| formula | symmetry | case | theory | remark | ΔE_f relative to the most stable Co site (Ru-rich limit set by E_f = 0 for a native defect) [eV] | ΔE_f relative to the most stable Co site (Al-rich limit set by E_f = 0 for a native defect) [eV] | defect formation energy relative to the lowest-energy Co site, with chemical potentials halfway between their extremes [eV] |
|---|---|---|---|---|---|---|---|
| Ru2Al3 | I4/mmm, No. 139 | Co at the Al position (Co_Al), Al site, Wyckoff 4e | r2SCAN | not checked against measurements | 0.00 | 2.39 | 0.62 |